Crystal; Space group; System; Theory; Remark; Calculated band-gap energy [eV]
Sc2C2N4O; C2/c; -; r2SCAN0; -; 5.08
PAs3Te6; P21/m; -; r2SCAN meta-GGA; doubtful: the gap is so narrow that the bands may be crossed or inverted; 0.08
Al5Ni3Pt2; P2/m; uniaxially strained by +2.4% along [001], zero transverse strain; r2SCAN meta-GGA; -; 0.00
Sc2In2P3F3; C2; -1.5% uniaxial strain along [010]; BEEF-vdW; -; 0.62